Calculated properties

Crystal	Symmetry	Method	Result
Sr2Pd4AuBi3	P-4m2	r2SCAN+rVV10	principal EFG component Vzz at the Sr site -0.69 ×10²¹ V/m²; EFG asymmetry parameter η at the Sr site 0.80; modulus of the strontium nuclear quadrupole coupling e²Qq/h 5.11 MHz; frequency of the uppermost Sr NQR line 0.806 MHz
HfZr2NiAg2Al3	#38	r2SCAN	Im ε_inter at ħω = 3 eV 15; Im ε_inter at ħω = 5 eV 9.1